Simulation summary

When a (100)-cut slab of MgLaY (around 8 angstroms thick, outermost magnesium swapped out for zinc) is calculated with PBEsol, the density of states within about 0.2 eV of the Fermi energy is 1.573 states/eV per atom.

When tetragonal Ti5ZnGa2 (I4/mmm) is calculated with HISS, the density of states within about 0.2 eV of the Fermi energy is 0.568 states/eV per atom.

We ran r2SCAN on the (110) face of tetragonal Co5Ga4Ge (P4/mmm) (d_slab = 8.0 Å) (remark: doubtful) and found that its density of states within about 0.2 eV of the Fermi energy is 0.417 states/eV per atom, its spin polarization near the Fermi level is 4.73 % and its largest atomic spin magnetic moment is 1.481 μ_B.

We ran HSE06 on the (001) surface of MgZr2N3 (Pnma) (4.8 Å film) and found that its density of states within about 0.2 eV of the Fermi energy is 0.253 states/eV per atom.